| Formula | Space group | Case | Method | Remark | Result |
|---|---|---|---|---|---|
| α-VAgO₃ | C2/c, No. 15 | - | r²SCAN | - | nearest neighbours (V–O) 1.66 Å; nearest neighbours (Ag–O) 2.21 Å |
| V₂ScYO₈ | I-4m2, No. 119 | - | r²SCAN | without LO-TO splitting | highest zone-center phonon frequency 941 cm-1 |
| PtSm₂BaO₅ | P4/mbm, No. 127 | T = 300 K | r²SCAN | - | cubic forces at classical thermal displacements percent of harmonic 16; four phonon percent of heat carrying phonons scattering 10; tunnelling percent of conductivity 14 |
| CdZr4(PO4)6 | R-3 | - | r²SCAN | - | isochoric specific heat at 298 K 0.548 J/(g K) |